Simulation summary

With r²SCAN with HSE06's shift, we obtain for glassy 54SiO2·25.5Al2O3·20.4La2O3 (remark: a learned potential made the glass) a refractive index at 633 nm of 1.735.